1. Ru(0001), with a full layer of H in fcc hollows, HfCl4 adsorbed, 1.01 nm² cell: r2SCAN+rVV10 d(Cl_ads–Ru_surf), shortest 3.91 Å, sum of the Bader net atomic charges over the adsorbed molecule -0.02 e
2. disordered RuO2/Ru(0001) with 3.8 OH nm⁻², a stand-in for ruthenium's native oxide, MoCl5 adsorbed on a full inhibitor layer of (dimethylamino)trimethylsilane (bound by SiMe3(NMe2) + H* → SiC3H9* + C2H7N; 2.5 per nm²), less one molecule per cell,, 1.57 nm² cell: r2SCAN+rVV10 (remark: one patch of a glass that a learned potential made) d(Cl_ads–Ru_surf), shortest 2.35 Å, d(Mo_ads–O_surf), shortest 1.74 Å, h(Mo) of the precursor above the uppermost heavy atom of the unperturbed layer 0.0 Å, sum of the Bader net atomic charges over the adsorbed molecule -0.15 e